First-principles data

We ran DFT-r2SCAN on neutral Pd_i in Bi2Pd5 [P-1] (28-atom cell, Bi-rich) and found that its E_f is 1.14 eV.

When the (001) surface of EuIn2Ir4Ge4 [I-42m] (8.7 Å film) is calculated with DFT-HSE06, the mean density of states in a window of roughly ±0.2 eV centred on EF is 0.380 states/eV per atom, the spin polarization ratio near the Fermi energy is 7.37 % and the largest single-site spin moment (m_max) is 6.960 μ_B.

We ran DFT-r2SCAN on the (001) surface of MgZn2 [C2/c] (7.2 Å film) and found that its vacuum work function is 3.86 eV.

We ran r²SCAN+D3(BJ) on a SnInCu2(100) slab [Pmmn] (8.1 Å film) and found that its surface energy per unit area is 1.24 J m⁻².